Computed values

[rev-vdW-DF2] intragranular diffusion of H in bulk Ir (remark: the same calculation in r2SCAN missed its lab check): energy of substitutional H relative to the lowest-energy H configuration there = 0.84 eV, energy of the H interstitial relative to the lowest-energy H configuration there = 0.00 eV